Simulation summary

1. Ba2As5P (space group Cm, No. 8): TPSS calculated band gap 0.45 eV
2. potassium chromium oxide (K2Cr2O7) (space group C2/c, No. 15), vanadium-for-Cr substitution, 1 in every 8 substituted: TASK total magnetic moment per cell 1 Bohr magnetons, maximum atom-resolved spin moment 0.758 Bohr magnetons
3. nickel tantalum fluoride (NiTa2F12) (space group P-1, No. 2), nanosheet, 2 layers thick: PBEsol+DMFT long-time d-shell moment in the paramagnet (maximum over sites) 1.927 Bohr magnetons, maximum instantaneous local moment of a d shell 1.946 Bohr magnetons
4. YAg8Al4 (space group C2/m), In substituting for Al, 1 in 8: HSE06 electronic density of states near the Fermi level (within about 0.4 eV) 0.286 states/eV per atom
5. Ti-Cu compound TiCu2 (space group Cmcm, No. 63), (1 0 0) surface plane, film thickness 3.9 Å: HISS (remark: doubtful: it includes the strain energy of another functional's geometry) γ_surf 1.97 J/m2
6. Co5Pd (space group P-3m1), (10-10) surface, 8.8 Å film: PBEsol magnetization M 1.50 Bohr magnetons per atom
7. tetragonal zircon VBiO4 (space group I41/amd, No. 141), Nb-for-vanadium substitution (Nb_V), 1 in every 6 substituted: HSE06 (remark: doubtful: it includes the strain energy of another functional's geometry) substitution energy -0.40 eV
8. Ga4InAs2Sb3 (space group I-4m2, No. 119): HSE06 (remark: doubtful: it includes the strain energy of another functional's geometry) E_f -0.28 eV/atom
9. Nb-W-Mo compound Nb2WMo (space group F-43m, No. 216), neutral Nb-on-Mo antisite (Nb_Mo), 32-atom supercell, referenced to the pure elements: r2SCAN E_form 0.16 eV
10. indium telluride (In3Te4) (space group P-43m, No. 215), Bi-for-In substitution (Bi_In), 1 in every 12 substituted: PBEsol substitution energy 0.66 eV
11. Li-Mg-Ni-Ag compound Li11MgNi4Ag2 (space group Cm, No. 8): r2SCAN electronic density of states near the Fermi level (within about 0.4 eV) 0.369 states/eV per atom, mixing energy relative to Mg6Ni2Ag and Li6Ni2Ag in the P-3m1 structure -2.913 meV atom⁻¹
12. Sc-Rh-Ga compound ScRhGa5 (space group P4/mmm, No. 123), neutral Rh monovacancy (V_Rh), calculated in a cell of 28 atoms: HSE03 electronic density of states near the Fermi level (within about 0.4 eV) 0.296 states/eV per atom
13. V (space group Im-3m, No. 229), substitutional W (W_V), 1 in every 32 substituted: r2SCAN lattice parameter along the a axis 2.992 Å, average bond length at the dopant site (8 nearest neighbors) 2.613 Å, per-atom volume change ΔV/V_0 0.597 %
14. thallium indium iodide (TlIn4I5) (space group Immm, No. 71), (1 0 0) surface plane, film thickness 4.8 Å: HSE06 ⟨d_NN⟩ 3.247 Å, extent of the slab's atomic coordinates along the surface normal 2.434 Å, closest atom–atom distance 3.221 Å
15. Ag2SiS3 (space group Cmc21, No. 36): PET-OMat-S (machine-learned potential) (remark: without LO-TO splitting) top zone-centre optical mode 545 cm^-1
16. chromium boride (CrB), (100)-oriented film, roughly 9 Å in thickness, outermost Cr sites occupied by Ta: PBEsol ⟨d_NN⟩ 1.948 Å, vertical distance between the top and bottom atoms 7.624 Å, distance from a substituted site to the nearest host atom in the film 2.263 Å
17. layered perovskite Sr2RuO4 (space group I4/mmm): PBEsol+DMFT long-time d-shell moment in the paramagnet (maximum over sites) 0.832 Bohr magnetons, maximum instantaneous local moment of a d shell 1.729 Bohr magnetons
18. RuRhPt6 (space group P4/mmm), neutral Pt-on-Ru antisite, 32-atom cell: PBEsol electronic density of states near the Fermi level (within about 0.4 eV) 1.479 states/eV per atom
19. ruthenium boride (RuB2) (space group Pmmn, No. 59): MS0 electronic density of states near the Fermi level (within about 0.2 eV) 0.180 states/eV per atom
20. Cd4ZnS3Se2 (space group Immm, No. 71): r2SCAN E_f -0.65 eV/atom
21. Ir-Rh-Al compound IrRh2Al3 (space group P4/mmm, No. 123): PBEsol electronic density of states near the Fermi level (within about 0.4 eV) 0.304 states/eV per atom
22. Ta-Co compound Ta2Co (space group I4/mcm, No. 140), Ge-for-Ta substitution (Ge_Ta), 1 in every 16 substituted: r2SCAN lattice parameter along the a axis 6.066 Å, cell length c 4.954 Å, average bond length at the dopant site (15 nearest neighbors) 2.966 Å, per-atom volume change ΔV/V_0 -0.679 %
23. Zr3Fe2Ir (space group P4/mmm), (110) surface, 6.8 Å film: PBEsol+DMFT calculated band gap 0.00 eV
24. Ag-Cu compound Ag5Cu (space group P4/mmm, No. 123), (1 1 0) surface plane, film thickness 8.1 Å: SOGGA (remark: doubtful: it includes the strain energy of another functional's geometry) γ_surf 1.27 J/m2